DFT results

Formula & Symmetry & Case & Theory & Remark & Result \\
\hline
3C-SiC & F-43m & interstitial C, net spin 0 μB at charge +2 and 1 μB at charge +1 & HISS + one-dimensional multiphonon theory with HSE06 coupling & the carrier changes its orbital on the way; from an extrapolated curve; other routes probably dominate; such values missed their lab check badly, and real capture can be far faster & direct multiphonon capture cross-section at 300 K (electron capture at charge +2) 6e-20 cm² \\
monoclinic HfO2 & P21/c & C on O's site next to Si on Hf's site, on the O site with 4 Hf neighbours at a mean 2.20 Å, net spin 1 μB at charge +1 and 0 μB at charge 0 & r2SCAN + one-dimensional multiphonon theory with HSE06 coupling & it has rearranged away from the named sites; one charge is never the lowest (negative U); other routes probably dominate; such values missed their lab check badly, and real capture can be far faster & direct multiphonon capture cross-section at 300 K (electron capture at charge +1) 9.1e-17 cm² \\
HfZrO$_4$ & Pc & O interstitial (O$_{i}$), N↑ − N↓ equivalent to 0 μB at q = +2 and 1 μB at q = +1, higher-lying local minimum at q = +1 & HISS + one-dimensional multiphonon theory with HSE06 coupling & a lower electronic state was found; one charge is never the lowest (negative U); the carrier changes its orbital on the way; the host also self-traps holes; such values missed their lab check badly, and real capture can be far faster & direct multiphonon capture cross-section at 300 K (hole capture at charge +1) 1e-18 cm² \\
antiferrodistortive SrTiO$_3$ & - & Ti-site Ag (Ag$_{Ti}$), net spin moment: 1 μB for charge -2, 0 μB for charge -3 & HSE06 + one-dimensional multiphonon theory & depends on the cell's size; may include a distortion of the host itself; from an extrapolated curve; other routes probably dominate; such values missed their lab check badly, and real capture can be far faster & direct multiphonon capture cross-section at 300 K (hole capture at charge -3) 1.7e-18 cm²; direct multiphonon capture cross-section at 150 K (hole capture at charge -3) 7.1e-19 cm²; direct multiphonon capture cross-section at 450 K (hole capture at charge -3) 4.6e-18 cm²; direct multiphonon capture coefficient at 300 K (hole capture at charge -3) 1.1e-11 cm³/s; activation energy of the capture cross-section near 300 K (hole capture at charge -3) 0.05 eV \\
AlN & - & Al-site Cr (Cr$_{Al}$), net spin moment: 2 μB for charge +1, 3 μB for charge 0 & DD-r2SCAN + one-dimensional multiphonon theory with HSE06 coupling & other routes probably dominate; such values missed their lab check badly, and real capture can be far faster & direct multiphonon capture cross-section at 300 K (hole capture at charge 0) 1e-24 cm² \\
alpha-quartz SiO$_2$ & P3$_2$21 & O interstitial adjacent to Si-site Zr (O$_{i}$–Zr$_{Si}$), N↑ − N↓ equivalent to 1 μB at q = -1 and 0 μB at q = -2, higher-lying local minimum at q = -1 & HSE06 + one-dimensional multiphonon theory & from an extrapolated curve; other routes probably dominate; such values missed their lab check badly, and real capture can be far faster & direct multiphonon capture cross-section at 300 K (hole capture at charge -2) 1.8e-21 cm²; direct multiphonon capture cross-section at 150 K (hole capture at charge -2) 6.3e-22 cm²; direct multiphonon capture cross-section at 450 K (hole capture at charge -2) 8.9e-21 cm²; direct multiphonon capture coefficient at 300 K (hole capture at charge -2) 1e-14 cm³/s; activation energy of the capture cross-section near 300 K (hole capture at charge -2) 0.08 eV \\